DFT results

cubic Th₃NpO₈ (thorium neptunium oxide) (I-43m)
functional: DFT (r2SCAN)
volume: 14.3 Å³ per atom

hexagonal KRh₆As₄ (potassium rhodium arsenide) (P-6m2)
functional: DFT (LDA)
energy of formation: -0.50 eV per atom

tetragonal LaCoSi₃ (lanthanum cobalt silicide) (I4mm), (110)-oriented surface, spin polarisation off
functional: DFT (r2SCAN)
work function: 3.92 eV

trigonal InGaHf₂Se₆ (indium gallium hafnium selenide) (P3m1)
functional: r2SCAN+rVV10
shear modulus: 22 GPa
Young's modulus: 53 GPa

monoclinic intermetallic W₁₄Os₃Ir₁₅ (P2₁/m), (001)-oriented surface, slab: large
functional: RPBE
adsorption energy of N by RPBE: -1.14 eV
adsorption energy of O by RPBE: -0.25 eV
adsorption energy of N less that of O by RPBE: -0.90 eV

NaBaHfSbO6 (P42/mmc), (110) surface
functional: DFT (r2SCAN)
remark: may be polar
surface energy: 1.28 J/m²

tetragonal Ce₄O₅ (cerium oxide) (I4/m)
functional: DFT (r2SCAN)
density: 6.85 g/cm³
energy above competing phases: 182 meV/atom
cohesive energy: 6.56 eV/atom
states at Fermi level: 0.40 per eV per atom

triclinic Ti₈Sn₁₅TeO₄₈ (P1)
functional: hybrid DFT (HSE06)
theoretical least direct gap: 2.97 eV
theoretical band gap with spin-orbit coupling: 2.81 eV
density: 6.09 g/cm³
energy above competing phases: 45 meV/atom

hexagonal intermetallic La₇Pd₃ (P6₃mc)
functional: DFT (r2SCAN)
energy of formation: -0.53 eV per atom

orthorhombic MgBe₃Po₂Te₂ (Pmm2), hydrogen in an interstitial position
functional: the study of a defect (r2SCAN+rVV10, against HSE06's band edges)
defect's formation energy in mid-gap, under the growth that favours it: 1.32 eV

trigonal Y₂CI₂ (P-3c1)
functional: rev-vdW-DF2
theoretical least direct gap: 0.78 eV

Ta2VO6 (P42/mnm)
functional: r2SCAN, with the LDA for the positron
positron lifetime in the perfect crystal: 158 ps

orthorhombic ordered Sr₀.₂₅Ca₀.₇₅Se (Cmmm)
functional: the study of doping limits (r2SCAN+rVV10, against HSE06's band edges)
p-type doping limit above the valence-band top: -0.57 eV
n-type doping limit below the conduction-band bottom: -1.22 eV
higher doping limit: -0.57 eV

Ba11SrLu23AgO48 (Pm)
functional: DFT (r2SCAN)
volume: 14.9 Å³ per atom

trigonal CeSc₂In₉(BO₃)₁₂ (P-3)
functional: hybrid DFT (HSE06)
theoretical band gap: 2.81 eV

rhombohedral ordered Ga₀.₅Al₀.₅O (R-3m), neutral oxygen vacancy
functional: r2SCAN with the RPA's correction
energy of a vacancy of O with the RPA's correction: 5.85 eV